DFT results

CaLa2In [P4/mmm], La_In^0, pure-element reservoirs, 32-atom supercell
functional: WC
remark: doubtful: it includes the strain energy of another functional's geometry
energy of formation: 1.7 eV

Hg2OCl [C2/c], v_Hg^0 (5-fold site), pure-element reservoirs, 32-atom supercell
functional: MS1
remark: doubtful: it includes the strain energy of another functional's geometry
energy of formation: 2.4 eV